Simulation summary

CCSD(T)//ωB97X-D3(BJ) run on gas-phase dissociative ionization e⁻ + InEt2 → InEt + C2H5⁺ + 2 e⁻ (remark: not checked against measurements) finished: 0 K thermochemical limit for the reaction = 8.98 eV
ωB97M-V//ωB97X-D3(BJ) run on O⁻ formation from gaseous NbOCl by electron-induced ion-pair dissociation, leaving NbCl⁺ (remark: not checked against measurements) finished: 0 K thermochemical limit for the reaction = 13.11 eV
r²SCAN-D4//ωB97X-D3(BJ) run on dissociation of an isolated SnCl3(NC4H8) molecule into SnCl2(NC4H8) and Cl⁻ upon capture of a free electron, ligand: pyrrolidino (remark: not checked against measurements) finished: 0 K thermochemical limit for the reaction = -0.59 eV
ωB97M-V//ωB97X-D3(BJ) run on the gas-phase dissociative ionization e⁻ + MoCl4(NEt2) → MoCl4⁺ + NEt2 + 2 e⁻ (remark: not checked against measurements) finished: 0 K thermochemical limit for the reaction = 10.72 eV
r²SCAN-D4//ωB97X-D3(BJ) run on the gas-phase dissociative ionization e⁻ + (CF3)2CHOH → CF3CH(O)CF3⁺ (rearranged) + H + 2 e⁻, parent molecule: hexafluoroisopropanol finished: 0 K thermochemical limit for the reaction = 12.62 eV
PBE0-D3(BJ)//ωB97X-D3(BJ) run on O⁻ formation from gaseous CoOF2 by electron-induced ion-pair dissociation, leaving CoF2⁺ (remark: not checked against measurements) finished: 0 K thermochemical limit for the reaction = 11.33 eV
PBE0-D3(BJ)//ωB97X-D3(BJ) run on non-resonant production of the La⁺/F⁻ ion pair by electron impact on gaseous LaF (remark: not checked against measurements; an atom's spin-orbit lowering may be too small) finished: 0 K thermochemical limit for the reaction = 8.78 eV
B2GP-PLYP-D3(BJ)//ωB97X-D3(BJ) run on gas-phase AlCl2⁺ production via e⁻ + AlCl2(NH3) → AlCl2⁺ + NH3 + 2e⁻ (remark: not checked against measurements) finished: 0 K thermochemical limit for the reaction = 8.96 eV
r²SCAN-D4//ωB97X-D3(BJ) run on gas-phase dissociative electron attachment e⁻ + SiF3(OSiMe3) → SiF2(OSiMe3)⁻ + F (remark: not checked against measurements) finished: 0 K thermochemical limit for the reaction = 5.05 eV
ωB97M-V//ωB97X-D3(BJ) run on gas-phase dissociative electron attachment e⁻ + SnCl2(PMe3) → SnCl(PMe3) + Cl⁻ (remark: not checked against measurements) finished: 0 K thermochemical limit for the reaction = 0.45 eV
ωB97M-V//ωB97X-D3(BJ) run on the gas-phase dissociative ionization e⁻ + InHEt2 → InHEt⁺ + C2H5 + 2 e⁻ (remark: not checked against measurements) finished: 0 K thermochemical limit for the reaction = 8.60 eV
B2GP-PLYP-D3(BJ)//ωB97X-D3(BJ) run on gas-phase dissociative electron attachment e⁻ + Ta(allyl)Cl4 → Ta(allyl)Cl3 + Cl⁻ (remark: not checked against measurements) finished: 0 K thermochemical limit for the reaction = -0.08 eV
ωB97M-V//ωB97X-D3(BJ) run on the gas-phase dissociative electron attachment e⁻ + tBuSH → (CH3)2CSH⁻ + CH3, parent molecule: tert-butanethiol (remark: not checked against measurements) finished: 0 K thermochemical limit for the reaction = 2.94 eV
r²SCAN-D4//ωB97X-D3(BJ) run on gas-phase dissociative electron attachment e⁻ + BuPO3H2 → CH3CHCH2CH2P(O)(OH)2⁻ (rearranged) + H, parent molecule: butylphosphonic acid (remark: not checked against measurements) finished: 0 K thermochemical limit for the reaction = 0.78 eV
r²SCAN-D4//ωB97X-D3(BJ) run on reaction CH2FCF3(g) + e⁻ → CF3CHF⁺(g) + H(g) + 2e⁻, parent molecule: 1,1,1,2-tetrafluoroethane finished: 0 K thermochemical limit for the reaction = 13.81 eV
CCSD(T)//ωB97X-D3(BJ) run on gas-phase dissociative ionization e⁻ + TiCpMe → TiMe⁺ + Cp + 2 e⁻ (remark: not checked against measurements) finished: 0 K thermochemical limit for the reaction = 11.04 eV
r²SCAN-D4//ωB97X-D3(BJ) run on Br⁻ formation from gaseous SiClBr2 by electron-induced ion-pair dissociation, leaving SiClBr⁺ (remark: not checked against measurements) finished: 0 K thermochemical limit for the reaction = 8.31 eV
CCSD(T)//ωB97X-D3(BJ) run on gas-phase dissociative ionization e⁻ + BCl2(NMe3) → BCl(NMe3) + Cl⁺ + 2 e⁻ (remark: not checked against measurements) finished: 0 K thermochemical limit for the reaction = 17.17 eV
ωB97M-V//ωB97X-D3(BJ) run on gas-phase CF3⁺ production via e⁻ + CF3SH → CF3⁺ + SH + 2e⁻, parent molecule: trifluoromethanethiol (remark: not checked against measurements) finished: 0 K thermochemical limit for the reaction = 12.26 eV
B2GP-PLYP-D3(BJ)//ωB97X-D3(BJ) run on the gas-phase dissociative ionization e⁻ + HfCl3I → HfCl2I⁺ + Cl + 2 e⁻ (remark: not checked against measurements) finished: 0 K thermochemical limit for the reaction = 12.80 eV
r²SCAN-D4//ωB97X-D3(BJ) run on gas-phase dissociative ionization e⁻ + Ru(MeCp) → Ru⁺ + MeCp + 2 e⁻ (remark: not checked against measurements; an atom's spin-orbit lowering may be too small) finished: 0 K thermochemical limit for the reaction = 10.59 eV
ωB97M-V//ωB97X-D3(BJ) run on gas-phase dissociative ionization e⁻ + BuPO3H2 → CH2CH2P(O)(OH)2 + C2H5⁺ + 2 e⁻, parent molecule: butylphosphonic acid (remark: not checked against measurements) finished: 0 K thermochemical limit for the reaction = 11.74 eV
CCSD(T)//ωB97X-D3(BJ) run on ionizing electron–PO(OH) collision producing PO + OH⁺ + 2e in the gas phase (remark: not checked against measurements) finished: 0 K thermochemical limit for the reaction = 17.64 eV
B2GP-PLYP-D3(BJ)//ωB97X-D3(BJ) run on gas-phase dissociative electron attachment e⁻ + W(NtBu)2(NMe2)2 → W(NtBu)(NMe2)2⁻ + NtBu (remark: not checked against measurements) finished: 0 K thermochemical limit for the reaction = 5.61 eV
r²SCAN-D4//ωB97X-D3(BJ) run on the gas-phase dissociative electron attachment e⁻ + Ga(NH3) → Ga⁻ + NH3 (remark: not checked against measurements; an atom's spin-orbit lowering may be too small) finished: 0 K thermochemical limit for the reaction = 0.01 eV
CCSD(T)//ωB97X-D3(BJ) run on Br⁻ formation from gaseous CH2FBr by electron-induced ion-pair dissociation, leaving CH2F⁺ (remark: not checked against measurements) finished: 0 K thermochemical limit for the reaction = 8.63 eV
ωB97M-V//ωB97X-D3(BJ) run on gas-phase SbO(OH)⁺ production via e⁻ + SbO(OH)2 → SbO(OH)⁺ + OH + 2e⁻ (remark: not checked against measurements) finished: 0 K thermochemical limit for the reaction = 11.62 eV
B2GP-PLYP-D3(BJ)//ωB97X-D3(BJ) run on dissociative electron capture by gaseous OsOF to give OsF⁻ and atomic oxygen (remark: not checked against measurements) finished: 0 K thermochemical limit for the reaction = 4.57 eV
B2GP-PLYP-D3(BJ)//ωB97X-D3(BJ) run on gas-phase dissociative ionization e⁻ + CF2CFCF2 → CF2=C=CF2⁺ + F + 2 e⁻, parent molecule: pentafluoroallyl radical (remark: not checked against measurements) finished: 0 K thermochemical limit for the reaction = 12.66 eV
B2GP-PLYP-D3(BJ)//ωB97X-D3(BJ) run on reaction YOCl(g) + e⁻ → YCl⁺(g) + O(g) + 2e⁻ (remark: not checked against measurements) finished: 0 K thermochemical limit for the reaction = 13.10 eV
PBE0-D3(BJ)//ωB97X-D3(BJ) run on dissociation of an isolated HCS molecule into CS and H⁻ upon capture of a free electron (remark: not checked against measurements) finished: 0 K thermochemical limit for the reaction = 1.79 eV
CCSD(T)//ωB97X-D3(BJ) run on the gas-phase dissociative electron attachment e⁻ + Si(nPr)Cl2 → SiCl2 + nPr⁻ (remark: not checked against measurements) finished: 0 K thermochemical limit for the reaction = 1.93 eV